According to HSE06-D3(BJ)//r2SCAN+rVV10 with a ωB97M-V cluster correction, the reaction O-SiH2I* + H2O2 → O-SiHI(OH)* + H2O (oxidant's insertion; following O-H* + SiH2I2 → O-SiH2I* + HI; the grafted Si is bonded to one O of the surface) on OH-terminated α-cristobalite SiO2(101) with 4.9 OH nm⁻² as single silanols (periodic cell with a 1.63 nm² cross section) (remark: not checked against measurements) has a reactant Ead (negative for exothermic adsorption) of -0.70 eV. According to ωB97M-V//ωB97X-D3(BJ), the exchange reaction HfF4(g) + GeH4(g) → HfHF3(g) + GeH3F(g) (remark: not checked against measurements) has an enthalpy change of the reaction at 298 K of 158.0 kJ/mol, a Gibbs free energy of reaction at 100 °C and 1 bar of 148.5 kJ/mol, a Gibbs free energy of reaction at 200 °C and 1 bar of 146.0 kJ/mol, a Gibbs free energy of reaction at 300 °C and 1 bar of 143.4 kJ/mol and a Gibbs free energy of reaction at 400 °C and 1 bar of 140.8 kJ/mol. At the r2SCAN+rVV10 level, PH3 adsorbed on β-Si3N4(0001) with 6.0 Cl and 6.0 NH per nm² (coverage 0.67 per nm², intact) shows an adsorbate net charge from Bader analysis of 0.01 e and an adsorption-induced vacuum level shift of -0.12 eV. According to r2SCAN + one-dimensional multiphonon theory with HSE06 coupling, a chromium-for-boron substitution (CrB) in zinc-blende BN (spin magnetic moments of 3 and 4 μB in charge states 0 and -1, respectively) (remark: the carrier changes its orbital on the way; from an extrapolated curve; such values missed their lab check badly, and real capture can be far faster) has a direct nonradiative multiphonon electron capture cross section at room temperature, initial charge state 0 of 1.1e-15 cm². According to r2SCAN with a full core hole, an O atom (neighbours Ga at 1.86 Å (which has 5 O), In at 2.13 Å (5 O), In at 2.17 Å (6 O)) in a-InGaZnO (In:Ga:Zn = 2:1:2) (defect-free quenched configuration #5, spectral broadening 1 eV, measured ZnO peak used as the energy calibration standard) (remark: not checked against measurements; a learned potential made the glass) has a cross section at the 1st of 2 maxima in the O K-edge NEXAFS spectrum of 0.95 Mb and a σ_peak (O K-edge, 2nd of 2 peaks) of 0.72 Mb. At the hybrid DFT (HSE06) level, a complex of a hafnium-for-zirconium substitution and a carbon-for-oxygen substitution (HfZr–CO) in monoclinic ZrO2 (space group P21/c, No. 14) (defect charge +3, S = 1/2, O position (3 × Zr, d_avg = 2.09 Å), ~C1 point symmetry) shows a summed spin population Σρ(C) of 0.52 electrons, a summed spin population Σρ(Hf) of 0.05 electrons, a summed spin population Σρ(O) of 0.29 electrons and a summed spin population Σρ(Zr) of 0.14 electrons. At the r2SCAN on r2SCAN+rVV10 geometries level, an O atom (in C4H10AlO; bonded to C and Al) of the adsorbed product of the step Si-H* + AlMe2(OiPr) → Si-AlMe(OiPr)* + CH4 on dimerized (100) surface of Si0.5Ge0.5 with (2×1) periodicity and one hydrogen atom adsorbed on each dimer atom (surface concentration Γ = 0.82 nm⁻²) (remark: one random arrangement of the alloy; the product may have lower forms) shows a Bader atomic charge q(O) in the electronic ground state of -1.39 e, a Bader charge of O with the core hole (hole charge included) of -0.78 e and an adsorbate's uptake of Bader electrons in response to core ionisation (overstates the charge transfer) of 0.25. At the hybrid DFT (HSE06) level, interstitial O near the interface of SiO2 on the polar faces of GaN (5.1 Å into the GaN from interface 2, the N face, (000-1), of GaN against SiO2, bonded to 4 Ga at charge +2, bonded to 3 Ga at charge -2) (remark: one site in one model; a metastable level; this method missed its lab check) shows a thermodynamic charge-state transition energy (-1/-2) from the valence band top of GaN of 2.21 eV, a (-1/-2) charge transition level below the CBM of GaN of 1.00 eV, a thermodynamic transition level ε(-1/-2) relative to the valence band maximum of amorphous SiO2 of 3.29 eV and an E_CBM(a-SiO2) − ε(-1/-2) of 4.19 eV. At the RPBE//rev-vdW-DF2 level, the surface reaction Mo(C6H6)2(ads) → Mo(C6H6)(ads) + C6H6(ads) on NH-covered Mo(321) (10.8 NH per nm²) (simulation cell of 1.67 nm² in the surface plane) (remark: a lower path may have been missed) shows a TS energy vs. gas-phase reactant of 2.61 eV. At the r2SCAN+rVV10 level, the etch step *Al + *OH + HF(g) + HF(g) → *Al-F + HF(g) + H2O(g) (HF turning OH into H2O, with a second HF as the proton's relay) on AlN(10-10), with one OH on each top Al and one H on each top N (0.93 nm² cell) (remark: the surface is metastable, as it has a lower form; so low a frequency is only rough) shows a lower bound on the imaginary frequency of the transition state of 122 cm^-1. According to rev-vdW-DF2, the reaction Si2H6* → 2 SiH3* on Rh(111) precovered with 2.5 Me-amd per nm² (1.57 nm² cell, Me-amd: N,N'-dimethylacetamidinate) (remark: not checked against measurements; it may split as it lands; a bond is so stretched that an adsorbate may be little more than its pieces) has a reaction energy with each species adsorbed separately of -4.47 eV. At the DFT-PBEsol level, diffusion of N along the Rh(111)–β-Si3N4(0001) coincidence boundary (lattices matched 25:3 by surface cells, in-plane rotation 30°, Si3N4 lattice strained to fit by 2% and 2%) (remark: the same calculation in r2SCAN missed its lab check; an idealized interface) shows a Q along [-101] (formation + migration) of 1.33 eV, a Q along [1-21] (formation + migration) of 1.33 eV, an activation energy in the easiest direction minus the bulk value of -0.06 eV and a difference between grain-boundary and bulk activation energies plus segregation energy (lowest-barrier direction) of -1.12 eV. At the HSE06 on r2SCAN geometries level, an O atom (bonded to 3 In; 3.76 Å from the defect) at an O vacancy holding one H (charge -1; as H on metal; the missing O was bonded to 1 In, 2 Ga and 1 Zn; nearest metals Ga at 1.8 Å, In at 1.9 Å, Ga at 2.3 Å, Zn at 2.3 Å and Ga at 3.5 Å) in a-InGaZnO (In:Ga:Zn = 3:2:1) (remark: such values missed their lab check; a learned potential made the glass; metals trap two of the electrons, and in HSE06 such forms are almost never as stable as charge +1) shows a ¹⁷O quadrupolar coupling constant C_Q of -4.99 MHz. At the HSE06-D3(BJ)//r2SCAN+rVV10 level, the reaction O-H* + O-Hf(OMe)3* → (O)2Hf(OMe)2* + MeOH (later ligand exchange; following O-H* + Hf(OMe)4 → O-Hf(OMe)3* + MeOH; the grafted Hf is bonded to two O of the surface) on hydroxylated monoclinic HfO2(-111), with 2.3 terminal OH and 2.3 bridging OH per nm² (1.31 nm² cell) (remark: r2SCAN+rVV10 missed its lab check on barriers; the path ends above the lowest product, and the step's own rise may be far lower) shows an overall energy barrier including desorption (largest rise from any state to a later one) of 3.51 eV. At the RPBE on r2SCAN geometries level, an extra P atom in amorphous Cu50Ta50 (relaxed from the largest voids, mean over sites) (remark: not checked against measurements; a learned potential made the glass) shows a solution energy with bulk phosphorus as the reference state of -1.04 eV. At the r2SCAN+rVV10 level, an unsupported w-GaN(0001) film (P6_3mc, 6 cation layers) (2 by 2 cell, the positive face taking up 4 F⁻ and the negative face the same number of H⁺ for every 35 Å²) (remark: not checked against measurements; the relaxation didn't fully converge) shows a ratio of mid-film to bulk polar displacement along the bulk polar direction of 111 %, an abs. IP polar displacement, cations vs. anions, film center of 0.000 Å and a cation off-centering with respect to the anion sublattice in the middle of the film, toward the positive face of 0.709 Å. At the HISS level, an H interstitial in amorphous In-Ga-Sn-Zn-O with atomic ratio In:Ga:Sn:Zn = 2:1:1:2 (145-atom supercell, sample 3, EF at the CBM, referenced to ½H2) (remark: a learned potential made the glass; not checked against measurements) shows a formation energy at the most stable site in charge state +1 of -0.69 eV and a formation energy of the charge -1 defect at its most stable site, with only hydrides counted in the -1 state of 0.08 eV. According to r2SCAN with semicore states, a Zn atom (bonded to 4 O at 1.95 to 2.07 Å) in a-InGaZnO (In:Ga:Zn = 1:1:4) (quenched, defect-free, sample ID 5) (remark: such values missed their lab check; a learned potential made the glass; the sign means little, as η is near 1) has a C_Q(⁶⁷Zn) of -16.0 MHz. At the DFT (r2SCAN) level, Pd at the (20-21)[1-210] symmetric tilt grain boundary of hcp Ru (one impurity atom per 0.72 nm²) (remark: this method missed its lab check) shows an energy change on moving the solute from a substitutional site in bulk Ru to the most stable segregation site of -0.58 eV. According to r2SCAN on r2SCAN+rVV10 geometries, one triplet O2 molecule in Ta2O5 with an amorphous structure (at one cell's bottleneck, in a ring of 6 Ta and 6 O atoms, centred 1.67 Å from the nearest atom of the undisturbed glass, closest contact O to O 2.32 Å) (remark: not checked against measurements; a learned potential made the glass; bonds of the glass change; the search can miss sites where the gas takes an electron or reacts) has an overall permeation barrier along the optimal minimum-energy path (MEP) through the glass, referenced to the isolated gas species of 2.33 eV and an activation energy for diffusion, from the most stable site to the top of the easiest path through the glass of 2.06 eV. At the DFT (r2SCAN) level, S trapped at a vacancy of Rh in RhSi (space group Pnma) (S next to 4 Si and 1 Rh) shows a shortest sulfur-silicon distance of 2.19 Å, a shortest sulfur-rhodium distance of 2.38 Å and a distance from S to the nearest ideal Rh lattice site (vacant) of 0.65 Å. According to HSE06 on r2SCAN geometries, cubic AlAs (space group F-43m, No. 216) (under (110)[001] shear, all other stress components relaxed) (remark: the same calculation in r2SCAN missed its lab check) has a theoretical shear strength estimated at the r2SCAN peak-stress strain of 15.9 GPa. According to DFT (r2SCAN), an O atom (bonded to 1 In, 1 Ga and 2 Zn; to 2 In, 1 Ga and 1 Zn without the defect; 2.45 Å from the defect) at interstitial H (charge -1; as H on metal; nearest metals In at 1.8 Å, Ga at 1.9 Å, In at 2.5 Å, Zn at 2.6 Å and In at 3.2 Å) in a-InGaZnO (In:Ga:Zn = 2:3:1) (remark: not checked against measurements; a learned potential made the glass; usually not the lowest form at this charge; without the cell's charged background, about 0.2 eV higher per unit of positive charge; with the core hole its sign may differ) has an initial-state ΔBE(O 1s) vs. the O mean in the defect-free film of 0.57 eV and a change in the atom's initial-state O 1s binding energy on introducing the defect of -0.08 eV. According to r2SCAN+rVV10, BaTiO3 in the perovskite structure with 2 Ca and 2 Zr substituting for Ba and Ti, respectively, per 8 f.u. (one SQS supercell relaxed to zero stress, Cm symmetry) (remark: not checked against measurements; its symmetry isn't settled) has a CN_eff(Ba) of 11.7, a maximum displacement d_max of Ba from its ideal site of 0.14 Å, an average length of the bonds to titanium of 1.923 Å, a smallest nearest-neighbor distance around Ti of 1.807 Å, a CN_eff(Ti) of 4.8 and a maximum displacement d_max of Ti from its ideal site of 0.26 Å.